binary-encounter-Bethe (BEB) theory on Hartree-Fock orbitals with an ωB97M-V threshold gives gaseous MnCp(OH) (name: (cyclopentadienyl)(hydroxo)manganese) (remark: not checked against measurements; its ionization threshold is unsure; Hartree-Fock's electronic state may differ from DFT's) a total electron-impact ionization cross section at 10 eV of 0.548 Å², a total electron-impact ionization cross section at 12 eV of 1.31 Å², a total electron-impact ionization cross section at 15 eV of 2.64 Å², a total electron-impact ionization cross section at 20 eV of 5.63 Å², a total electron-impact ionization cross section at 30 eV of 10.3 Å² and a total electron-impact ionization cross section at 50 eV of 14.4 Å². r2SCAN-D4//ωB97X-D3(BJ) gives the gas-phase dissociative ionization e⁻ + TaCl3(OMe) → TaCl2(OMe)⁺ + Cl + 2 e⁻ (remark: not checked against measurements) a minimum energy thermochemically required for the reaction at 0 K of 11.18 eV. LAK on r2SCAN geometries predicts that Sb-substituted InGaZnO4 (R3m, 25% of the In sublattice, 3.1×10²¹ cm⁻³) (crystalline, Ga and Zn in distinct layers, ordered neutral dopants, lattice constants fixed at pristine r2SCAN values, SOC neglected) (remark: not checked against measurements) has a shift of the valence band maximum on doping, referenced to the host atomic cores of -0.005 eV, a spectral weight retained by the valence band edge of 99 % and a percentage contribution of antimony to the valence band maximum (VBM) of 0.1 %. PBEsol + transition-state theory with r2SCAN vibrations gives V_Ta-V_Si divacancy in TaSi2 in P6_222, hexagonal (remark: the same calculation in r2SCAN missed its lab check on diffusion in compounds; a lower path may exist) a log10 D_defect (cm²/s) at 300 °C, in-plane (⊥ c) of -27.1. rev-vdW-DF2 predicts that the adsorbed Ta(HCl)NCl3 species on the N-terminated (10-11) facet of ε-phase TaN (remark: some starts fell apart, so it may be short-lived) has a r(Ta–N) within the adsorbate of 1.87 Å. harmonic transition-state theory on r2SCAN+rVV10//rev-vdW-DF2 gives the conversion of Al(CH3CH(CH2)CH3)2* and TiF4* to Al(CH3CH(CH2)CH3)2F* and TiF3* on aluminum-terminated γ-TiAl(110) (remark: the same calculation in rev-vdW-DF2 missed its lab check on barriers; no saddle was found on the path; the slab's lower magnetic state isn't used) a log10 k_fwd (s⁻¹ per site, unit coverages) at 200 °C of 7.7, a log10 k_fwd (s⁻¹ per site, unit coverages) at 300 °C of 8.8 and a log10 k_fwd (s⁻¹ per site, unit coverages) at 400 °C of 9.5. ωB97M-V//ωB97X-D3(BJ) predicts that the dissociative attachment process e + HfFCl → F⁻ + HfCl in the gas phase (remark: not checked against measurements) has a minimum energy thermochemically required for the reaction at 0 K of 3.48 eV. PBE0-D3(BJ) predicts that the gas-phase reaction ZrEt4 → ZrEt3 + Et has an interatomic distance from zirconium to the carbon atom of the leaving ligand in the reactant of 2.226 Å, a total Wiberg-Mayer bond index to the leaving ligand of 0.85, an inverse compliance constant of the breaking bond of 173 N/m, a q_Bader(LG), reactant (LG = leaving group) of -0.54 e and a non-ZPE-corrected dissociation energy to fragments in their unrelaxed geometries of 339 kJ/mol. rev-vdW-DF2 gives the reaction MoO(NH2)(OH)* → MoO2(NH2)* + H* on Mo/N-terminated β-Mo2N(001) a TS O···H distance (bond cleavage) of 1.30 Å, a magnitude of the imaginary frequency at the transition state in the rigid-slab approximation of 1381 cm⁻¹, a net Bader charge on the adsorbate in the activated complex of -0.66 e and a ZPE correction to Ea,fwd of -0.14 eV. CCSD(T)//ωB97X-D3(BJ) predicts that the gas-phase ligand-exchange reaction Al(CH3)2Cl + Zn(C2H5)2 → Al(C2H5)(CH3)Cl + Zn(C2H5)(CH3) (remark: not checked against measurements) has an enthalpy change of the reaction at 298 K of -1.5 kJ/mol. rev-vdW-DF2 gives the dissociation of adsorbed SiHBr2 into adsorbed SiHBr and Br on Mo(111) (remark: a reactant or product has no intact minimum; further bonds break past the saddle) a TS Si···Br distance (bond cleavage) of 2.89 Å, a magnitude of the imaginary frequency at the transition state in the rigid-slab approximation of 102 cm⁻¹, a net Bader charge on the adsorbate in the activated complex of -0.79 e and a ZPE correction to Ea,fwd of -0.02 eV. RPBE//rev-vdW-DF2 gives the reaction SiH* → H* + Si* on Si-terminated TiSi(210) (axes b < c < a) (remark: not checked against measurements) a reaction energy E_rxn, non-interacting separate adsorbates of -0.06 eV. harmonic transition-state theory on RPBE//rev-vdW-DF2 predicts that Ta(C2H4)F4* → TaF4* + C2H4* on Al-terminated Al3Ta(110) has a 200 °C forward rate constant, log10(k/s⁻¹) of 5.4, a 300 °C forward rate constant, log10(k/s⁻¹) of 6.9, a 400 °C forward rate constant, log10(k/s⁻¹) of 8.0 and a log10 of the reverse rate coefficient in s⁻¹ per surface site at 300 °C, for unit coverages of the reacting species of 8.6. PBEsol ΔSCF on r2SCAN+rVV10 geometries predicts that a Hf atom (in C4H12HfO4; bonded to 4 O, and to F of the surface) of reacted Hf(OMe)4 (turned into C4H12FHfO4 (with F from the slab, on Si)) on β-Si3N4(0001) with 6.0 F and 6.0 NH per nm² (coverage 0.67 × 10¹⁴ cm⁻²) (remark: not checked against measurements; other products may be lower; less sure for a transition metal in a compound) has a core-level Hf 4f7/2 binding-energy shift (relative to Hf bonded to 4 O in gaseous Hf(OMe)4) of -0.15 eV. r2SCAN meta-GGA predicts that interstitial boron diffusion in Ni3Si in Pm-3m, cubic (rate-limiting transition state for 3D diffusion, B adjacent to 4 Ni) has a shortest B-Ni interatomic distance of 1.76 Å, a separation of the boron atom from the closest ideal B-neighboring nickel lattice site of 1.24 Å and a jump length of B of 1.90 Å. rev-vdW-DF2 predicts that CHCHC adsorbed on Si-terminated IrSi(011) (axes b < a < c) (remark: this method missed its lab check) has a formation energy relative to CH4(g) and H2(g) of 3.84 eV.